harmonic transition-state theory on rev-vdW-DF2 run on CH3C(CH2)N* + O* -> CH3C(CH)N* + OH* on Mo (110) (remark: this method missed its lab check on barriers) finished: log10 of the forward rate constant in s⁻¹ (200 °C, per site at unit coverages) = 0.6, log10 of the forward rate constant in s⁻¹ (300 °C, per site at unit coverages) = 2.8, log10 of the forward rate constant in s⁻¹ (400 °C, per site at unit coverages) = 4.3, log10 of the backward rate constant in s⁻¹ (300 °C, per site at unit coverages) = 8.7
rev-vdW-DF2 run on single Ru atom on free-standing ML 1H-NbS2 with one empty S column, at the energy maximum along the penetration reaction coordinate finished: distance from the sheet's mid-plane = 0.00 Å, Bader charge of Ru = -0.64 e, shortest Ru-Nb distance = 2.33 Å, deformation energy of the sheet = 0.80 eV
r²SCAN+rVV10 run on bare Cu2O(111), reaction SiMe3(NMe2) → SiMe3* + NMe2* (dissociative adsorption), 1.24 nm² cell (remark: this method missed its lab check on barriers; the reference surface relaxed to a lower form) finished: activation barrier (from the adsorbed state) = 1.04 eV, transition-state energy (relative to the separated reactants) = -0.64 eV, reverse barrier = 0.63 eV
r²SCAN+rVV10 run on wz-CoO(0001) with 5.7 bridging OH nm⁻², as a model of the native oxide on cobalt, reaction O-H* + Hf(NMe2)4 → O-Hf(NMe2)3* + HNMe2 (Hf(NMe2)4 = tetrakis(dimethylamido)hafnium) at a full inhibitor layer of acetic acid (bound by AcOH + OH* → C2H3O2* + H2O; 5.7 per nm²), less one molecule per cell,, simulation cell cross-section 1.40 nm² finished: reacting H-N distance at the transition state = 1.33 Å, reacting Hf-O distance at the transition state = 2.13 Å, reacting O-H distance at the transition state = 1.20 Å, reacting Hf-N distance at the transition state = 2.36 Å
ωB97M-V//ωB97X-D3(BJ) run on gas-phase dissociative electron attachment e⁻ + HtBu-amd → CH3C(NH)NC(CH3)3 + tBu⁻, parent molecule: N,N'-di-tert-butylacetamidine (remark: not checked against measurements) finished: thermochemical threshold energy at 0 K = 3.43 eV
ωB97M-V//r²SCAN+rVV10 run on HfCp2Me2 adsorbed on dried amorphous SiO2, with strained, exposed Si and 1.4 free OH per nm², molecularly adsorbed at 0.69 per nm² (remark: the same calculation in r2SCAN+rVV10 missed its lab check; one small patch, and a learned potential made the glass; the surface is metastable, as it has a lower form; at best metastable, as a reacted form is lower in r2SCAN+rVV10) finished: adsorption energy (negative if bound) = -1.34 eV
scalar-relativistic PBE0 run on pair of neutral Ti and Fe atoms in vacuum, lowest electronic state found, relative to the separated-atom limit (remark: not checked against measurements) finished: interaction energy (1.1 Å apart) = 25.82 eV, interaction energy (1.2 Å apart) = 12.56 eV, interaction energy (1.3 Å apart) = 5.137 eV, interaction energy (1.4 Å apart) = 1.333 eV, interaction energy (1.5 Å apart) = -0.338 eV
r²SCAN run on 3C-SiC finished: highest phonon frequency = 29.3 THz, direction-averaged slow transverse sound speed = 7.46 km/s, direction-averaged fast transverse sound speed = 8.67 km/s, direction-averaged longitudinal sound speed = 12.6 km/s
ωB97M-V/SMD//B3LYP-D4 run on Si-N cleavage reaction in silicon nitride wet etching by aqueous OH⁻ (model cluster Si(OH)3-NH2), associative pathway, 4 additional explicit waters, etchant concentration 1 mol/L (remark: this method missed its lab check) finished: electronic energy of the reactant complex relative to the separated reactants = -85.8 kJ/mol, electronic energy of the first transition state relative to the separated reactants (Si-O forms and H transfer) = -26.5 kJ/mol, electronic energy of the first intermediate relative to the separated reactants (adduct) = -76.7 kJ/mol, electronic energy of the second transition state relative to the separated reactants (H transfer) = -47.8 kJ/mol, electronic energy of the second intermediate relative to the separated reactants (adduct) = -79.3 kJ/mol, electronic energy of the third transition state relative to the separated reactants (H transfer) = -69.1 kJ/mol
ωB97M-V/SMD//B3LYP-D4 run on cleavage of the Ge–O bond in GeH3-OH by aqueous HF2⁻, associative pathway, 3 additional explicit waters, etchant concentration 1 mol/L (remark: this method missed its lab check; no saddle was found, so a constrained structure stands in for it) finished: electronic energy of the first transition state relative to the separated reactants (Ge-F forms and H transfer) = 10.6 kJ/mol, electronic energy of the second transition state relative to the separated reactants (Ge-O breaks) = -23.0 kJ/mol
HISS run on N on O's site in amorphous In-Ga-Zn oxide (In:Ga:Zn = 2:1:2) (remark: a learned potential made the glass; not checked against measurements, and a related check on crystals missed; a single hole may be bound too weakly) finished: standard deviation over sites of the effective correlation energy U = 0.68 eV
LDA run on bilayer of WSSe (S-W-Se from the bottom) on WSSe (Se-W-S from the bottom) sliding from AbA BcB to AbA CaC stacking, site order: bottom to top, uppercase = anion (remark: not checked against measurements) finished: 2D elastic constant C11 of one layer = 145.8 N/m, 2D elastic constant C12 of one layer = 27.4 N/m
HSE06 on r²SCAN geometries run on amorphous In-Ga-Zn oxide (In:Ga:Zn = 1:1:2), Zn atom (bonded to 4 O at 1.95 to 2.08 Å), defect-free, quenched sample 5 (remark: such values missed their lab check; a learned potential made the glass) finished: quadrupole coupling C_Q of ⁶⁷Zn = -21.1 MHz
RPBE//r²SCAN+rVV10 run on amorphous Si3N4 with 4.3 NH2 and 4.3 NH per nm², reaction N-H* + Hf(NMe2)4 → N-Hf(NMe2)3* + HNMe2 (first ligand exchange), 1.16 nm² cell (remark: not checked against measurements; a more strongly bound state lies off this path; one patch of a glass that a learned potential made) finished: adsorption energy before reaction (negative if bound) = 1.04 eV
B3LYP-D4/C-PCM run on first transition state in the aqueous cleavage of the Si-Si bond of Si(OH)3-SiH3 (a cluster model of silicon) by HF, 3 further explicit waters, etchant at 1 mol/L, associative path; at this point: Si-F forms and 2 H transfers finished: Si-Si distance (bond to the leaving group) = 2.343 Å, magnitude of the imaginary frequency = 507 cm-1, Si-F distance (forming bond) = 1.972 Å, angle between the forming bond and the bond to the leaving group = 82 degrees
LAK run on Ta5Ni4P4 (space group I4/m), at the r2SCAN equilibrium geometry finished: ballistic conductance per area (across the (001) plane) = 0.339 ×10¹⁵ S/m², ballistic conductance per area (across the (100) plane) = 0.303 ×10¹⁵ S/m², ballistic conductance per area (across the (110) plane) = 0.301 ×10¹⁵ S/m², ballistic conductance per area (across the (101) plane) = 0.335 ×10¹⁵ S/m², ballistic conductance per area (across the (111) plane) = 0.330 ×10¹⁵ S/m²
PBE0-D3(BJ)/SMD//B3LYP-D4 run on Si–C bond cleavage in the SiC or SiCO cluster model SiF3-CH(SiH3)2 by F⁻ in aqueous solution, associative pathway, 3 additional explicit waters, etchant concentration 1 mol/L (remark: this method missed its lab check) finished: Gibbs energy of the reactant complex relative to the separated reactants (25 °C) = 36.0 kJ/mol, Gibbs energy of the first transition state relative to the separated reactants (Si-F forms and Si-O forms, 25 °C) = 90.5 kJ/mol, Gibbs energy of the intermediate relative to the separated reactants (adduct, 25 °C) = 13.2 kJ/mol, Gibbs energy of the second transition state relative to the separated reactants (Si-C breaks and H transfer, 25 °C) = 102.5 kJ/mol, Gibbs energy of the product complex relative to the separated reactants (25 °C) = -84.8 kJ/mol
HSE06 on r²SCAN geometries run on a-InGaO (In:Ga = 1:5), O atom (bonded to 1 In and 2 Ga at 1.81 to 2.16 Å), pristine, quenched model 1 (remark: such values missed their lab check; a learned potential made the glass) finished: quadrupole coupling C_Q of ¹⁷O = 6.47 MHz
RPBE//rev-vdW-DF2 run on the reaction Al(N(CH3)2)2F* → Al(N(CH3)2)2* + F* on Al-terminated Al3Ti(110) finished: activation barrier from the adsorbed reactant = 0.52 eV, energy of the transition state relative to the gas-phase reactant = -0.89 eV
DD-PBE0 + transition-state theory with r²SCAN prefactors run on interstitial H in a non-crystalline In-Ga-Zn mixed oxide (In:Ga:Zn = 5:1:3 by moles of metal), mean over samples (remark: a learned potential made the glass; the activation energy is too high, to judge by measurements) finished: log10 of the defect's diffusivity in cm²/s (at 100 °C, Fermi level at the conduction band minimum, with trapping at charge -1) = -19.9, log10 of the defect's diffusivity in cm²/s (at 200 °C, Fermi level at the conduction band minimum, with trapping at charge -1) = -15.9, log10 of the defect's diffusivity in cm²/s (at 300 °C, Fermi level at the conduction band minimum, with trapping at charge -1) = -13.3, log10 of the defect's diffusivity in cm²/s (at 400 °C, Fermi level at the conduction band minimum, with trapping at charge -1) = -11.5
PBEsol ΔSCF on r²SCAN+rVV10 geometries run on clean (110)-oriented RuAl surface, surface Ru atom (bonded to H, 6 Al and 4 Ru; level with the adsorbate-free surface's top heavy atom; one of 2 alike) beside reacted HI (split into I (on Ru) and H (on Ru)), adsorbed at an areal density of 1.00/nm² (remark: its lab check passed, but had no case like this; other products may be lower) finished: core-level Ru 3d5/2 binding-energy shift (relative to the substrate's own line) = -0.05 eV
scalar-relativistic CCSD(T) run on an isolated pair of neutral Mn and Ag atoms, lowest electronic state found, relative to the separate atoms (remark: not checked against measurements) finished: interaction energy (1.4 Å apart) = 24.75 eV, interaction energy (1.5 Å apart) = 16.23 eV, interaction energy (1.6 Å apart) = 10.31 eV, interaction energy (1.8 Å apart) = 3.808 eV, interaction energy (2 Å apart) = 0.918 eV, interaction energy (2.2 Å apart) = -0.336 eV
CCSD(T)//ωB97X-D3(BJ) run on gas-phase dissociative electron attachment e⁻ + TiCpCl → TiCl⁻ + Cp (remark: not checked against measurements) finished: thermochemical threshold energy at 0 K = 3.60 eV
r²SCAN+rVV10 run on AlMe2Cl adsorbed on bare monoclinic ZrO2(001), molecularly adsorbed at 0.93 per nm² (remark: not checked against measurements; the surface is metastable, as it has a lower form; at best metastable, as a reacted form is lower in r2SCAN+rVV10; a bond of the surface opens) finished: adsorption energy (against half a free [AlMe2Cl]2 molecule) = -2.51 eV